Simulation summary

## inverse perovskite Sc3InN, [111] axis strained by -3%, remaining dimensions unchanged
r²SCAN results
nearest-neighbor distance averaged over all atoms: 2.382 Å
shortest center-to-vertex distance in the Sc coordination polyhedron: 2.205 Å
longest Sc bond length in the first coordination shell: 2.205 Å

## HfTaO4 [I41md, no. 109], cell parameters taken from HfVO4
r²SCAN results
nearest-neighbor distance averaged over all atoms: 1.983 Å
mean bond length between the Ta site and its 6 nearest neighbours: 1.979 Å

## SrPb5Te6 [C2/m], on the lattice of SrCa5Te6
HSE results
nearest-neighbor distance averaged over all atoms: 3.200 Å
mean bond length between the Pb site and its 6 nearest neighbours: 3.210 Å

## LuCo2Ge2 [I4/mmm, no. 139], [001] axis strained by +3%, remaining dimensions unchanged
r²SCAN results
nearest-neighbor distance averaged over all atoms: 2.461 Å
shortest center-to-vertex distance in the Ge coordination polyhedron: 2.318 Å
longest Ge bond length in the first coordination shell: 2.607 Å